Simulation summary

Al$_3$Ni in Pnma, Ni self-interstitial (Ni$_{\mathrm{i}}$) / PBEsol (remark: the same calculation in r2SCAN missed its lab check on diffusion in compounds) / migration energy along a 1.34 eV / total activation enthalpy of diffusion along [100], ΔH$_f$ + ΔH$_m$, at stoichiometry and 300 °C 2.50 eV / b-axis migration barrier 0.78 eV / b-axis diffusion activation energy, E$_f$ + E$_m$, stoichiometric crystal at 300 °C 1.94 eV / activation energy for migration along [001] 1.34 eV / activation enthalpy for diffusion parallel to c, ΔH$_f$ + ΔH$_m$, at stoichiometry and 300 °C 2.50 eV
Co$_2$Al$_9$ in P2$_1$/c, r2SCAN structure, axes a < b < c / PBEsol / ρλ (constant λ, from direction-averaged σ) 25.1 ×10⁻¹⁶ Ω m²
amorphous InGaZnO4 of low density (5.53 g/cm³), Zn atom (neighbours O at 1.95, 1.96, 1.98 and 2.09 Å; nearest metal Zn at 2.89 Å; 2.54 Å from the defect) at interstitial H (charge +1; as a hydroxyl; nearest metals Zn at 2.5 Å, In at 2.6 Å, Zn at 2.6 Å, Ga at 2.7 Å and Zn at 2.9 Å) / r²SCAN (remark: such values missed their lab check; a learned potential made the glass; the structure isn't a minimum in HSE06; includes a lasting rearrangement of the glass) / ⁶⁷Zn quadrupole coupling constant (C_Q) 26.0 MHz / η$_Q$ 0.77
Sn(NMe2)4 adsorbed on bare monoclinic HfO2(-111), coverage 0.76 per nm², intact / HSE06-D3//r2SCAN+rVV10 (remark: not checked against measurements) / adsorption energy (negative if bound) -3.51 eV